Computed values

crystal, system, method, remark, result
HCOOH on the bare ruthenium (0001) surface, 0.99 intact molecules per nm², r2SCAN+rVV10, "at best metastable, as a reacted form is lower in r2SCAN+rVV10", net Bader charge on the adsorbate -0.06 e; work function change on adsorption -0.68 eV
gaseous Ru(dmpd)⁺, "singlet, cation of: (2,4-dimethylpentadienyl)ruthenium", ωB97X-D3(BJ), -, zero-point energy 4.434 eV
Si dangling bond (backed by two Si and one O) with added H near the interface of La-doped HfO2/SiO2 on Si(001), "0.5 Å deep in Si, interface 1, top SiO2/Si(001) interface", DFT (r2SCAN), one site in one model; a lower structure may be missing; the same calculation in HSE06 missed its lab check, passivation reaction energy (negative if exothermic) exchanging atoms with H2 molecules (Fermi level at mid-gap of Si) -1.32 eV
otherwise H-covered Si(111), "reaction SiH3CH3(g) → SiH3* + CH3* (dissociative adsorption) at two neighbouring top atoms (bare Si and bare Si), 1.15 nm² cell", r2SCAN+rVV10, not checked against measurements, adsorption energy before reaction (negative if bound) -0.29 eV; reaction energy (from the separated reactants to the product) -2.54 eV
amorphous In-Ga oxide (In:Ga = 3:1), "O atom (neighbours Ga at 1.91 Å (which has 5 O), In at 2.09 Å (5 O), In at 2.35 Å (6 O), In at 2.40 Å (6 O); 2.88 Å from the defect) at an O vacancy (charge +2; the missing O was bonded to 2 In and 1 Ga; nearest metals In at 2.1 Å, Ga at 2.4 Å, In at 2.8 Å, In at 3.1 Å and In at 3.5 Å), 1 eV broadening, energy scale calibrated to ZnO's measured peak", r2SCAN with a full core hole, such values missed their lab check; a learned potential made the glass; includes a lasting rearrangement of the glass, peak energy of the O K-edge absorption (5th of 5 peaks) 544.9 eV
diamond (C), "As diffusing interstitially, path: the lowest for long-range travel, charge +1", DFT (PBEsol), a change of spin could lower the barrier; the same calculation in r2SCAN missed its lab check, migration volume (positive if pressure raises the barrier) 0.6 Å³; slope of the migration barrier with tensile biaxial strain in the (001) plane (minimum over orientations) -278 meV/%; slope of the migration barrier with tensile biaxial strain in the (001) plane (maximum over orientations) 201 meV/%; slope of the migration barrier with tensile strain under uniaxial stress along [110] (minimum over orientations) -141 meV/%; slope of the migration barrier with tensile strain under uniaxial stress along [110] (maximum over orientations) 115 meV/%
the aqueous cleavage of the Si-N bond of Si(OH)3-NHBH2 (a cluster model of SiBN) by water (helped by H3PO4), "3 further explicit waters, etchant at 1 mol/L, direct path with no adduct", PBE0-D3(BJ)/SMD//B3LYP-D4, this method missed its lab check; ωB97M-V's Si-N barriers are far below those from measured etch rates, "Gibbs energy barrier at 25 °C (largest rise from the reactants or any minimum reached first) 96.9 kJ/mol; log10 of the Eyring rate per bond in s⁻¹ (25 °C, 1 mol/L of etchant) -4.2"
SiH4 adsorbed on Ni-terminated δ-Ni2Si(100) (axes b < a < c), -, detailed balance with unit sticking on RPBE//rev-vdW-DF2, the same calculation in rev-vdW-DF2 missed its lab check on binding energies, log10 of the desorption rate constant in s⁻¹ (200 °C) 4.4; log10 of the desorption rate constant in s⁻¹ (300 °C) 6.3; log10 of the desorption rate constant in s⁻¹ (400 °C) 7.7
amorphous In-Zn-O (In:Zn = 1:2) containing one interstitial O2 molecule, "at a site beside a void where it rests at charge 0 as a triplet O2 molecule, with O bonded to Zn at 2.17 Å, Zn at 2.43 Å, and O bonded to no metal", DD-PBE0, "a learned potential made the glass; not checked against measurements, and a related check on crystals missed; one site in one model", effective correlation energy U 0.89 eV
sinoite (Si2ON2), Mo on the Si site (MoSi), hybrid DFT (HSE06), -, zero phonon line (electron capture at charge +1) 4.27 eV; relaxation energy (electron capture at charge +1) 0.92 eV; mean phonon energy (electron capture at charge +1) 110 meV; lower bound on the Huang Rhys factor (electron capture at charge +1) 8.4; classical barrier to nonradiative capture (electron capture at charge +1) 3.05 eV; emission peak if radiative (electron capture at charge +1) 3.35 eV
N vacancy near the Si3N4/polar-GaN interfaces, "6.0 Å into the GaN from interface 2 (N-face (000-1) GaN against Si3N4), site bonded to 4 Ga", TASK, one site in one model; the same calculation in HSE06 missed its lab check, transition level above valence band of GaN (+1/0) 2.63 eV; transition level above valence band of GaN (0/-1) 2.63 eV
gaseous Zn(GeH3)Cl, name: chloro(germyl)zinc, binary-encounter-Bethe (BEB) theory on Hartree-Fock orbitals with an ωB97M-V threshold, not checked against measurements, total electron-impact ionization cross section at 100 eV 9.88 Å²; total electron-impact ionization cross section at 200 eV 7.75 Å²; total electron-impact ionization cross section at 500 eV 4.67 Å²; total electron-impact ionization cross section at 1000 eV 2.90 Å²
layered hexagonal (held flat) Al0.75Sc0.25N with Ge on 18.8% of the cation sites and compensating vacancies on 6.25% of the cation sites, "stress-free, one quasi-random Al24Sc12Ge9N48 cell", DFT (r2SCAN), not checked against measurements, lattice constant a 3.405 Å; lattice constant c 4.332 Å
c-In2O3, "Mg–vacancy defect pair (MgIn–VO), lowest formation energy configuration for each q", DD-r2SCAN, not checked against measurements, "relaxation volume (charge +1, Fermi level at the valence band top) -1.9 Å³; relaxation volume (charge +1, Fermi level at the conduction band bottom) 3.8 Å³; slope of the formation energy with tensile biaxial strain in the (001) plane (charge +1, Fermi level at the valence band top, minimum over orientations) 19 meV/%; slope of the formation energy with tensile biaxial strain in the (001) plane (charge +1, Fermi level at the valence band top, maximum over orientations) 26 meV/%; slope of the formation energy with tensile strain under uniaxial stress along [110] (charge +1, Fermi level at the valence band top, minimum over orientations) -20 meV/%; slope of the formation energy with tensile strain under uniaxial stress along [110] (charge +1, Fermi level at the valence band top, maximum over orientations) 34 meV/%"
N_O in amorphous In-Ga-Zn-O (In:Ga:Zn = 1:2:1), "first coordination shell of the O site before defect formation: Ga 1.88 Å, Zn 2.03 Å, Zn 2.12 Å, In 2.32 Å", DFT (r2SCAN), "a learned potential made the glass; not checked against measurements, and a related check on crystals missed; a single hole may be bound too weakly; one site in one model", effective correlation energy U -0.18 eV
gas-phase dissociation GaMe3 → GaMe2 + CH3, -, ωB97M-V//ωB97X-D3(BJ), not checked against measurements, bond dissociation energy at 0 K 3.23 eV